{"compound": "HfB2 (hafnium diboride)", "system": "(10-11) slab, ~15 Å thick", "method": "HSE06", "work function Φ [eV]": 4.3}
{"compound": "trigonal Ba3NiSb2O9", "space_group": "P-3m1", "system": "bismuth substitutional on antimony, 1/4 substitution", "method": "PBEsol", "D(E) averaged from about 0.4 eV below to about 0.4 eV above E_F [states/eV per atom]": 0.187, "spin polarization near the Fermi level [%]": -51.09, "total spin moment m_s of the cell [μB]": 2.026, "largest local magnetic moment (spin contribution) [μB]": 1.572}
{"compound": "Au (gold)", "system": "substitutional indium, 1/27 substitution", "method": "OFR2", "remark": "doubtful", "D(E) averaged from about 0.4 eV below to about 0.4 eV above E_F [states/eV per atom]": 0.266}
{"compound": "monoclinic RbTlIn2I2Cl2", "space_group": "P2/m", "method": "PBEsol", "average high-frequency dielectric constant": 4.840, "n_avg (long-wavelength limit, mean over directions)": 2.200}